{"formula": "SiP2", "case": "P-site Ge (site 2 of 4) in a sheet, substituted fraction x = 1/32", "xc": "PBEsol+D3", "ionization potential [eV]": 5.4}
{"formula": "LuYO4", "case": "(010) film, about 7 Å thick (on the ordered crystal's own axes)", "xc": "HSE", "calculated band gap [eV]": 4.0}
{"formula": "Ba3Au2In7", "sg": "C2/m", "case": "neutral Ba vacancy (20-fold site), 36-atom cell, from the pure elements", "xc": "r²SCAN", "remark": "doubtful: it includes the strain energy of another functional's geometry", "formation energy [eV]": 3.3}
{"formula": "Ca3Pd2As4", "sg": "C2/m, #12", "case": "neutral Ca on the Pd site, supercell size: 36 atoms, reference: pure elements", "xc": "r2SCAN+SOC", "remark": "doubtful: it includes the strain energy of another functional's geometry", "formation energy [eV]": 0.6}
{"formula": "NbMoSi", "sg": "Pnma, #62", "case": "neutral Si vacancy defect, supercell size: 24 atoms, reference: pure elements", "xc": "GGA-PBEsol", "formation energy [eV]": 3.3}
{"formula": "InAl2As3", "sg": "Cmc21", "case": "(100) surface, 12.3 Å film", "xc": "WC", "ionization potential [eV]": 5.3}
{"formula": "MgZn2SSe2", "sg": "Imm2, #44", "case": "(100)-oriented surface, 9.9 Å thin film", "xc": "HSE", "surface energy [J/m2]": 0.4}
{"formula": "Mo2Cr", "sg": "P-3m1", "case": "(0001) surface, 13.2 Å film", "xc": "r²SCAN", "work function [eV]": 3.9}
{"formula": "2H-TaSe2", "sg": "P63/mmc, #194", "case": "Se-site O, substituted fraction x = 1/16", "xc": "HSE06+D3(BJ)", "remark": "doubtful: the cells may differ in a second way, such as a distortion that only some of them made, so their differences needn't come from the stated change", "density of states within about 0.4 eV of the Fermi level [states/eV per atom]": 0.454}
{"formula": "InBi", "case": "(010) film, about 8 Å thick (on the ordered crystal's own axes), with Ga for the outermost In", "xc": "r²SCAN", "work function [eV]": 4.2}
{"formula": "Zr2Sn2S7Se", "sg": "Pm, #6", "xc": "PET-MAD-S 1.6+D3(BJ) (machine-learned potential)", "volume [Å³/atom]": 23}
{"formula": "Ga2Se3", "sg": "C2/m, #12", "case": "2D slab, 2-layer stack", "xc": "HISS", "ionization potential [eV]": 6.0}
{"formula": "Zn5S2SeTe2", "sg": "Cm, #8", "case": "(010)-oriented surface, 6.0 Å thin film", "xc": "HSE", "calculated band gap [eV]": 2.9}
{"formula": "Pt2Ni5", "sg": "I4/mmm, #139", "case": "(001)-oriented surface, 12.0 Å thin film", "xc": "GGA-PBEsol", "magnetic moment [μB/atom]": 0.5}
{"formula": "Li3AsSSe3", "sg": "Cm, #8", "xc": "CAM-B3LYP", "calculated band gap [eV]": 5.5}
{"formula": "CrPdAu2", "sg": "P4/mmm, #123", "case": "neutral Pd on the Au site, 32-site supercell", "xc": "r2SCAN+rVV10", "density of states within about 0.4 eV of the Fermi level [states/eV per atom]": 0.650, "spin polarisation near the Fermi level [%]": 73.34, "net spin moment of the cell [μB]": 33.33, "largest spin moment on one atom [μB]": 3.869}
{"formula": "Ba2LaRuO6", "sg": "R-3, #148", "case": "Ba-site W, substituted fraction x = 1/8", "xc": "HSE", "remark": "not the ground state", "calculated widest gap near the Fermi level [eV]": 1.717, "calculated gap between filled and empty levels [eV]": 1.717, "net spin moment of the cell [μB]": 8, "largest spin moment on one atom [μB]": 1.559}
{"formula": "SrPt2InSb", "sg": "P21/m, #11", "case": "(010)-oriented surface, 6.8 Å thin film", "xc": "r2SCAN+SOC", "density of states within about 0.2 eV of the Fermi level [states/eV per atom]": 0.614}
{"formula": "Hf2S", "sg": "Cmcm, #63", "xc": "r²SCAN", "volume [Å³/atom]": 19}
{"formula": "TaTe2H", "sg": "R3m, #160", "xc": "HSE06+D3(BJ)", "calculated widest gap near the Fermi level [eV]": 1.794, "calculated gap between filled and empty levels [eV]": 1.794}
{"formula": "ordered Mg0.5Zn0.5O", "sg": "Pmc21, #26", "case": "neutral Zn self-interstitial, supercell size: 32 atoms, reference: pure elements", "xc": "GGA-PBEsol", "formation energy [eV]": 4.0}
{"formula": "full-Heusler MnRu2Sn", "xc": "r2SCAN+rVV10", "remark": "not the ground state", "magnetic moment [μB/atom]": 0.8}
{"formula": "ordered Sr4Te2.5Se0.5", "sg": "C2/m, #12", "xc": "HSE", "density of states within about 0.4 eV of the Fermi level [states/eV per atom]": 0.183}
{"formula": "SrIrNiZn", "case": "film, in (11-20) orientation,, thickness ≈ 8 Å, Pt substituted for the outermost Ir", "xc": "HSE", "work function [eV]": 3.6}
{"formula": "Ba4Mg4Si3Ge", "sg": "Pm, #6", "xc": "MACE-MPA-0 (machine-learned potential)", "shear modulus (Hill average) [GPa]": 18.04, "Young's modulus (Hill average) [GPa]": 46.42, "highest zone-centre vibration of the computed cell [cm⁻¹]": 244.7, "energy of mixing from BaMgSi and BaMgGe in the Pnma structure [meV/atom]": -0.95, "Poisson's ratio (Hill average)": 0.287, "longitudinal speed of sound in a polycrystal [km/s]": 3.921}
{"formula": "LaCoGeN", "sg": "P4/nmm, #129", "xc": "r2SCAN+rVV10", "formation energy [eV/atom]": -0.9}
{"formula": "Pt2Pd5", "sg": "C2/m, #12", "xc": "N12", "density of states within about 0.4 eV of the Fermi level [states/eV per atom]": 1.718}
{"formula": "Gd2Te3", "sg": "Pnma", "case": "(001) surface, 11.6 Å film", "xc": "HSE", "magnetic moment [μB/atom]": 2.8}
{"formula": "PdAu6Al", "sg": "Fmmm, #69", "xc": "HSE", "density of states within about 0.4 eV of the Fermi level [states/eV per atom]": 0.260}
{"formula": "ordered Si0.5Ge0.5", "sg": "R3m, #160", "case": "neutral Ge on the Si site (site 5 of 8), silicon-rich, 48 atoms/cell", "xc": "LDA", "remark": "doubtful: it includes the strain energy of another functional's geometry", "formation energy [eV]": -0.1}
{"formula": "MgTiIrAl", "sg": "F-43m, #216", "case": "(110)-oriented surface, 13.1 Å thin film", "xc": "r²SCAN", "work function [eV]": 4.1}
{"formula": "Mg6PtGa2", "sg": "P31m, #157", "case": "Mg-site Sn (13-fold site), substituted fraction x = 1/36", "xc": "HSE", "remark": "doubtful", "substitution energy [eV]": 0.3}